formula & case & theory & remark & Zr 3d binding energy relative to gas-phase ZrF4 (solid referenced to the Fermi level, gas to the vacuum level) [eV] \\
\hline
amorphous ZrO2 between TiN(001) electrodes & Zr atom (bonded to 5 O at 1.98 to 2.29 Å and 1 N at 2.26 Å; 2.3 Å into the amorphous ZrO2 from the electrode's outer plane) in a stack & LAK ΔSCF on r²SCAN geometries & atoms' shifts narrowly missed their lab check; one small model of the interface; the stack has a lower, rebuilt form; a final state screened by an electron from the metal, up to 1 eV under the poorly screened one; the oxide's binding energies are probably too high & -9.36 \\